Simulation summary

| compound | symmetry | case | theory | remark | result |
|---|---|---|---|---|---|
| CH3\|Si4\|CH3 with 5×10¹² electrons per cm² | - | - | VASP (PBE, rigid bands) | - | Stark-effect gap shift ΔEg -37 meV; gate voltage Vg 2.06 V; CET 1.83 nm |
| RaAuBi | P63/mmc | (10-14) surface | r2SCAN+rVV10 | - | specific surface energy 0.64 J/m² |
| Y2Al5C5 | P-6m2 | He in an interstitial position (He_i) | r2SCAN | - | binding energy of a single interstitial He atom -1.06 eV; volume occupied by a single inserted He atom 3.6 Å3; net cell magnetic moment change ΔM for one added He atom 0.00 μ_B |
| 2.5 µm of AlGa3P4, doped to 8e15 cm⁻³ | - | - | VASP (mBJ) | an upper limit | log10 tunneling leakage at breakdown -20 A/cm² |
| Br\|Ge4\|Cl at −0.7% strain with 10×10¹² holes per cm² | - | - | Our DFT code (LDA, charged gate) | - | Stark-effect gap shift ΔEg -22 meV; gate voltage Vg -1.62 V |
| ZrIrSn | F-43m | - | r2SCAN | - | density ρ 10.37 g/cm³; E_hull (compound itself excluded from the hull) 14 meV per atom; E_coh 6.18 eV per atom; total DOS at the Fermi energy 1.59 per eV per atom |
| CsAs4O6Br | P6/mmm | - | HSE06 | - | calculated band gap 4.19 eV |
| pyrochlore Y2Ge2O7 | Fd-3m | - | r2SCAN | - | density ρ 5.93 g/cm³; E_hull (compound itself excluded from the hull) -48 meV per atom; E_coh 6.12 eV per atom |
| CaAgP3O9 | P-1 | - | DD-r2SCANH with spin-orbit coupling | - | DD-r²SCANH direct–fundamental gap difference Eg,dir − Eg 0.16 eV |
| 3C-SiC:ClV⁺ with back C and strain (%) = (+0.8, −0.6, 0) | - | - | VASP (HSE06) | - | D value 2490 MHz; ZFS parameter E 562 MHz; contact hyperfine parameter a for ¹³C on site C1 57.7 MHz; ¹³C hyperfine dipole–dipole term b at the C1 position 31.3 MHz |
| Ni3Au on Ni(111) with an applied strain of −1.3% | - | - | Our DFT code (PBE) | - | normalized first moment of the d-projected DOS -1.54 eV; lowest ΔE for place exchange with the second layer 1.46 eV; deviation of OH above the scaling line 0.23 eV; overpotential for oxygen electroreduction 1.12 V |
| NpAl2Si2 | P-3m1 | (11-20) surface | RPBE | - | RPBE-calculated hydrogen adsorption energy ΔE_H* -0.54 eV; ΔE_ads(CO) at the RPBE level -0.76 eV; E_ads(H) − E_ads(CO) (RPBE) 0.22 eV |
| YBi3(AsO4)4 | P-4m2 | - | r2SCAN | - | EST(h⁺) 0.12 eV; ε_STH − ε_VBM 0.90 eV |
| B-doped Si with a doping level of 10^18.7 cm⁻³ and a growth temperature of 450 °C | - | - | VASP (PBEsol with hybrid band edges) | - | base-10 logarithm of the hole concentration per cm³ 18.70; acceptor level measured from the valence-band edge 0.0274 eV; dopant chemical potential relative to saturation 0.320 eV |
| InBO2 | Cmc21 | - | r2SCAN+rVV10 | - | density ρ 4.52 g/cm³; E_hull (compound itself excluded from the hull) 165 meV per atom; E_coh 5.55 eV per atom |
| Na2SnCl6 | R-3 | - | DD-RSH-CAM with spin-orbit coupling | - | calculated band gap 6.62 eV |
| CsScTe2 | R-3m | - | r2SCAN+rVV10 | - | calculated band gap 1.07 eV |
| K2ZrO3 | C2/m | - | r2SCAN+rVV10 | - | magnetic moment 0.00 Bohr magnetons per atom |
| RbAlMo2O8 | C2/m | - | r2SCAN | - | volume 17.0 Å3/atom |
| Cs3BrCl2 | P4/mmm | - | r2SCAN | - | clamped-ion permittivity ε∞ computed with the r2SCAN functional 2.83 |
| Hf5Sn3H8 | P4/mmm | - | r2SCAN | - | density ρ 10.10 g/cm³; E_hull (compound itself excluded from the hull) 30 meV per atom; E_coh 4.19 eV per atom; total DOS at the Fermi energy 0.18 per eV per atom |
| SrNiN | P42/mmc | ISPIN = 1 | r2SCAN | - | density ρ 5.36 g/cm³; E_coh 4.38 eV per atom |
| 60 nm thick Ge layer doped with 1×10²⁰ cm⁻³ As on a substrate with 1×10¹⁶ cm⁻³ Ga after annealing for 0.03 s at 800 °C | - | - | r2SCAN solubilities by mass action, with pair-diffusion equations | - | active dopant concentration at the surface 3.19 10¹⁹ cm⁻³ |
| strained Ga2In2As3Sb with ε = −2% | - | - | HSE with spin-orbit coupling, exact exchange interpolated by composition | - | lowest indirect valley (X or L) energy above the direct valley 0.472 eV |